Simulation summary

At the DFT (PBEsol) level, tetragonal SrMnCuP₂ in I4̄m2 (remark: not the ground state) shows an incompressibility of 63 GPa.
At the DFT (r2SCAN) level, CdGe2Sn3Se6 in C2/m shows a density of electronic states g(E) within roughly 0.4 eV on either side of the Fermi level of 0.126 states/eV per atom and a highest Γ-point phonon frequency of the simulation cell of 159.4 cm^-1.
According to DFT (r2SCAN), orthorhombic Mg₂GaPN₄ in Pmn2₁ (-1.6% biaxial strain in the (001) plane) has a lattice parameter a of 6.046 Å, a length of lattice vector b of 5.543 Å, a c of 5.122 Å, a crystallographic density D_x of 3.973 g/cm³, a mean NN distance of 1.773 Å and a shortest bond length from N to its first coordination sphere of 1.639 Å.
According to GAM, kesterite CuAgZnSnS₄ has a volume per atom of 22.9 Å³/atom.
According to MACE-MPA-0 (machine-learned potential), rhombohedral BaSr₂Ga₃Sn₃H₃ in R3 has a C44 of 28.85 GPa, a Hill-averaged Poisson ratio of 0.223, a polycrystalline longitudinal sound velocity of 3.679 km/s, a transverse elastic wave velocity in the polycrystal of 2.197 km/s and a Debye temperature (elastic) of 255.5 K.
According to DFT (PBEsol), trigonal Pt₇Ni₂ in P3̄1m has an incompressibility of 270 GPa.
According to SCAN, tetragonal ZrTiCu₄In₂ in P4/mmm has a volume per atom of 15.3 Å³/atom.
According to DFT (r2SCAN), orthorhombic InTeS in Cmcm has a density of electronic states g(E) within roughly 0.2 eV on either side of the Fermi level of 0.203 states/eV per atom.
At the MGGAC level, Rb3SbTe3 in R3m shows a hole eff. mass (directional harmonic avg.) of 0.924 m_0.
At the DFT (r2SCAN) level, hexagonal silica in P6₃22 (+1.12% shear strain between [11-20] and [1-100]) shows a mean NN distance of 1.606 Å, a shortest bond length from O to its first coordination sphere of 1.602 Å and a distance from oxygen to the furthest atom in its first coordination sphere of 1.612 Å.
According to MS-PBEl, tetragonal CrAsSiO in P4/nmm has a maximum site-projected spin moment of 3.501 Bohr magnetons.
At the DFT (r2SCAN) level, Heusler Co₂FeSi (-3.6% uniaxial strain along [001], other dimensions held) shows a lowest optical phonon frequency at Γ (imaginary shown as negative) of 279.6 cm^-1.
At the GAM level, cubic PtPd₆Ag in Fm3̄m shows a density of electronic states g(E) within roughly 0.2 eV on either side of the Fermi level of 1.728 states/eV per atom.
According to DFT (PBEsol), tetragonal InGa₂AlSb₄ in P4̄2m has a volume per atom of 30.1 Å³/atom.
When Ga2O3 (α, R-3c) is measured, the density is 6.44 g/cm³ (X-ray density). At the DFT (r2SCAN) level, Ga2O3 in R-3 shows a crystallographic density D_x of 6.169 g/cm³, a mean NN distance of 1.910 Å, a lattice parameter a of 5.024 Å, a c of 13.85 Å and a mean distance between the gallium site and the 6 closest atoms of 2.008 Å.
At the optB88-vdW level, monoclinic Li₂Ga₂S₃Se in C2 shows a volume per atom of 21.1 Å³/atom.
At the hybrid DFT (HSE06) level, CsCl-type LaIn in Pm3̄m (remark: without LO-TO splitting) shows a top zone-centre optical mode of 99 cm^-1.
At the rVV10 level, ThOHI in R-3m shows a computed VBM–CBM gap of 2.51 eV.
At the hybrid DFT (HSE06) level, InGeTe2 in R-3m shows a lowest optical phonon frequency at Γ (imaginary shown as negative) of 38.50 cm^-1.
According to hybrid DFT (HSE06), tetragonal HfMnAu₄ in P4/mmm (at 16 GPa) has a total magnetic moment per atom of 0.73 μB per atom.
According to DFT (PBEsol), tetragonal CsZnTlF₄ in I4mm (remark: without LO-TO splitting) has a top zone-centre optical mode of 391 cm^-1.
According to DFT (PBEsol), hexagonal MnCuGa in P6₃/mmc (+1.6% biaxial strain in the (11-20) plane) has a total magnetic moment per atom of 0.96 μB per atom.
Experiment gives unstrained ScS (NaCl type, Fm-3m) a density of 3.66 g/cm³ (298 K). At the DFT (r2SCAN) level, rock-salt scandium monosulfide (+2.4% uniaxial strain along [110]) shows a crystallographic density D_x of 3.586 g/cm³, a mean NN distance of 2.601 Å, a shortest bond length from S to its first coordination sphere of 2.601 Å, a distance from sulfur to the furthest atom in its first coordination sphere of 2.619 Å and an average lateral strain of -0.702 %.
According to DFT (PBEsol), hexagonal WMoCrC₃ in P6̄ has a volume per atom of 9.6 Å³/atom.
At the rev-vdW-DF2 level, Ru2AgGa4 in I4/mmm (remark: doubtful: it includes the strain energy of another functional's geometry) shows a heat of formation of -0.07 eV/atom.
At the hybrid DFT (HSE06) level, monoclinic scandium tantalate in C2/c (-1.2% biaxial strain in the (001) plane) shows a computed smallest direct gap of 5.587 eV, an elastic strain energy of 2.295 meV per atom and an average of the two in-plane principal stresses (tension taken as positive) of -2.924 GPa.
At the DFT (r2SCAN) level, rhombohedral K₂LaTlI₆ in R3 shows a heat of formation of -1.67 eV/atom.
At the optB86b-vdW level, NaLiCoSnO4 in P2/m shows a maximum site-projected spin moment of 2.558 Bohr magnetons.
At the DFT (PBEsol) level, BeAlSiP3 in Cc shows a volume per atom of 17.7 Å³/atom.
At the DFT (PBEsol) level, Pd7Li in Fm-3m shows a volume per atom of 14.2 Å³/atom.
In experiments on unstrained Al2O3 (corundum, R-3c), the thermal conductivity is 0.3 W/(cm K) (in the basal plane, 298 K) and the thermal conductivity is 0.33 W/(cm K), or 33 W/(m K) (along c, 298 K). In experiments on unstrained Al2O3 (phase not stated), the thermal conductivity is 30 W/(m K) (298 K, bulk). According to DFT (r2SCAN), rhombohedral alumina in R3m (-1.5% biaxial strain in the (0001) plane) has a lowest optical phonon frequency at Γ (imaginary shown as negative) of 237.8 cm^-1, an orientation-averaged phonon thermal conductivity at 300 K of 21.43 W/mK, a basal-plane (⊥ c) lattice thermal conductivity at T = 300 K of 21.54 W/mK, a lattice thermal conductivity κ_L along c at 300 K of 21.21 W/mK and an isotopically pure lattice thermal conductivity κ_pure at 300 K, averaged over x, y and z of 21.45 W/mK.
At the SOGGA level, Sn3Ge2S10 in P-3m1 (remark: doubtful: it includes the strain energy of another functional's geometry) shows a heat of formation of -0.34 eV/atom.